a-InGaZnO4 at a low density of 5.53 g/cm³, Ga atom (neighbours O at 1.84, 1.86, 1.90 and 1.92 Å; nearest metal In at 3.04 Å; 5.0 Å from the defect) at an O vacancy (charge +1; the missing O was bonded to 1 In, 1 Ga and 1 Zn; nearest metals In at 2.3 Å, Zn at 2.3 Å, Ga at 2.6 Å, Zn at 3.2 Å and Zn at 3.4 Å) by LAK on r2SCAN geometries (remark: a learned potential made the glass; it may ionize in a larger cell) -> site-projected s spin magnetisation (PAW sphere) 0.003 electrons, on-site p spin magnetisation within the PAW radius 0.002 electrons, net spin of d character in the atom's projector augmented-wave sphere 0.000 electrons